hexagonal scandium zirconium manganese telluride Sc3Zr3MnTe2 (space group P-62m, no. 189)
functional: r²SCAN
formation energy per atom: -0.62 eV/atom

monoclinic C12H8O4Pb (space group C2/c, no. 15)
functional: r²SCAN+rVV10
electron DOS effective mass: 1.2 m_0
N_c at room temperature: 3.2e+19 cm⁻³
spacing of the two lowest CBs: 0.28 eV
hole effective mass: 7.6 m_0
m*_DOS,h: 8.2 m_0
valence-band effective DOS at room temperature: 5.9e+20 cm⁻³

YZn2Si2 (space group I4/mmm)
functional: r²SCAN
wavelength of the dip in reflectivity: 400 nm
reflectance at the dip minimum: 47 %

CsFe2PdBr8 (space group P1)
functional: r²SCAN+U+rVV10
minimum iron–bromine bond distance d_min: 2.34 Å
minimum palladium–bromine bond distance d_min: 2.59 Å
minimum cesium–bromine bond distance d_min: 3.55 Å

tetragonal calcium magnesium rhodium silicide Ca2MgRh5Si2 (space group P4/mbm, no. 127)
functional: r²SCAN
minimum rhodium–silicon bond distance d_min: 2.34 Å
minimum magnesium–rhodium bond distance d_min: 2.79 Å
minimum calcium–silicon bond distance d_min: 2.83 Å

orthorhombic europium gallium oxide Eu3GaO6 (space group Cmc21, no. 36)
functional: r²SCAN
valence-band effective DOS at room temperature: 1.3e+20 cm⁻³
splitting between the top valence band and the next same-spin band: 0.01 eV
splitting between the highest spin-up and highest spin-down valence states: 1.01 eV

tetragonal Hf-Co-Ru compound Hf3Co2Ru (space group P4/mmm, no. 123)
functional: r²SCAN
average Bader volume per Hf atom: 13.7 Å³
average Bader volume per Co atom: 17.7 Å³
average Bader volume per Ru atom: 21.0 Å³

tetragonal Ba2ScO3F (space group P4/nmm, no. 129)
functional: r²SCAN
formation energy per atom: -3.55 eV/atom

Na2AgCrBr6 (space group R3)
functional: r²SCAN+U+rVV10
volume: 26.4 Å3/atom

monoclinic actinium bismuth hydride Ac2BiH3 (space group C2/m, no. 12)
functional: r²SCAN
electron DOS effective mass: 0.78 m_0
N_c at room temperature: 1.7e+19 cm⁻³
spacing of the two lowest CBs: 0.83 eV
hole effective mass: 0.75 m_0
m*_DOS,h: 1.2 m_0
valence-band effective DOS at room temperature: 3.3e+19 cm⁻³

Cu2PSe4 (space group I-42m)
functional: r²SCAN
imaginary part of the interband dielectric function at 3 eV: 3.4
imaginary part of the interband dielectric function at 5 eV: 5.3

tetragonal Ti-Mn-Ru compound Ti3MnRu2 (space group P4/mmm, no. 123)
functional: r²SCAN
imaginary part of the interband dielectric function at 3 eV: 26
imaginary part of the interband dielectric function at 5 eV: 14